DFT results

WC-type MoN by r2SCAN → nearest neighbours (Mo–N) 2.18 Å